Computed values

According to ωB97M(2)//PBE0-D3(BJ), the gas-phase reaction Al(N(CH3)2)F2 → AlHF2 + CH3NCH2 (remark: the same calculation in ωB97M-V missed its lab check on main-group barriers; the saddle lies below the separated products) has an activation enthalpy at 298 K (one step) of 167.8 kJ/mol. According to PBE0-D3(BJ), the gas-phase reaction Rh(EtCp)(chd) + H2 → RhH(chd) + EtCpH (chd: 1,3-cyclohexadiene) (remark: not checked against measurements; the saddle lies below the separated products; oxidative addition wasn't searched) has an activation enthalpy at 298 K (one step, from separated reactants) of 172.0 kJ/mol and an activation entropy at 298 K and 1 bar (one step, from separated reactants) of -113 J/(mol K). According to CCSD(T)//PBE0-D3(BJ), the gas-phase reaction In(OEt) → In(OH) + C2H4 (remark: not checked against measurements) has an activation enthalpy at 298 K (one step) of 256.0 kJ/mol. At the r²SCAN-D4//PBE0-D3(BJ) level, the gas-phase reaction Zr(NMe2)4 → ZrH(NMe2)3 + MeN=CH2 (remark: not checked against measurements; the saddle lies below the separated products) shows an activation enthalpy at 298 K (one step) of 167.8 kJ/mol. According to r²SCAN-D4//ωB97X-D3(BJ), the gas-phase addition OsO4 + CH4 → OsO2(CH3O)(OH) (remark: not checked against measurements) has an activation enthalpy at 298 K (from separated reactants, singlet path) of 165.3 kJ/mol. According to PBE0-D3(BJ)//ωB97X-D3(BJ), the gas-phase addition reaction of MoO2Br2 with CH3OH giving MoO(CH3O)(OH)Br2 (remark: not checked against measurements) has an activation enthalpy at 298 K (from separated reactants, singlet path) of 58.5 kJ/mol. At the PBE0-D3(BJ) level, the gas-phase reaction Al(CH3CH(CH2)CH3)2(CH3) → AlH(CH3CH(CH2)CH3)(CH3) + CH3C(CH2)CH3 (remark: the same calculation in ωB97M-V missed its lab check on main-group barriers; the saddle lies below the separated products) shows an activation enthalpy at 298 K (one step) of 97.9 kJ/mol and an activation entropy at 298 K and 1 bar (one step) of -18 J/(mol K). At the r²SCAN-D4//PBE0-D3(BJ) level, the gas-phase reaction SiH3(NHiPr) → SiH4 + HN=CMe2 (remark: not checked against measurements) shows an activation enthalpy at 298 K (one step) of 279.9 kJ/mol. At the PBE0-D3(BJ) level, the gas-phase reaction Co(acac)3 + NH3 → Co(NH2)(acac)2 + Hacac (acac: acetylacetonato) (remark: not checked against measurements; the products need a change of spin; a lower saddle may have been missed; the barrier from the reactants' complex may be much higher) shows an activation enthalpy at 298 K (one step, from separated reactants) of 112.0 kJ/mol and an activation entropy at 298 K and 1 bar (one step, from separated reactants) of -138 J/(mol K). At the r²SCAN-D4//PBE0-D3(BJ) level, the gas-phase reaction S(NEtMe)2 → SH(NEtMe) + MeN=CHMe (remark: not checked against measurements) shows an activation enthalpy at 298 K (one step) of 351.9 kJ/mol. According to PBE0-D3(BJ), the gas-phase reaction Mg(OtBu)2 + NH3 → Mg(NH2)(OtBu) + tBuOH (remark: not checked against measurements; the saddle lies below the separated products; the reactants first form a complex; the barrier from the reactants' complex may be much higher) has an activation enthalpy at 298 K (one step, from separated reactants) of -47.5 kJ/mol and an activation entropy at 298 K and 1 bar (one step, from separated reactants) of -149 J/(mol K). According to ωB97M-V//PBE0-D3(BJ), the gas-phase reaction GeH3(SMe) → GeH2 + MeSH (remark: not checked against measurements) has an activation enthalpy at 298 K (one step) of 201.9 kJ/mol, a Gibbs energy of activation at 298 K and 1 bar (one step) of 201 kJ/mol, a Gibbs energy of activation at 500 K and 1 bar (one step) of 200 kJ/mol and a Gibbs energy of activation at 700 K and 1 bar (one step) of 199 kJ/mol.